DFT results

formula, system, functional, remark, increase in resistance-area product over the clean boundary [fΩ m²], RA [fΩ m²], mean reflection coefficient for electrons [%], ballistic Landauer conductance per unit area [×10¹⁵ S/m²]
"asymmetric CSL boundary of fcc Cu with an C interstitial, Σ75, 52.2°, (3 -4 0)/(2 -11 10)", "site ranked 50 of 70 from the most stable by a learned potential, 1.04 solute atoms per nm²", PBEsol + Landauer transport, the same calculation in r2SCAN missed its lab check on pure metals' clean boundaries, 0.102, 0.297, 25.8, 0.8677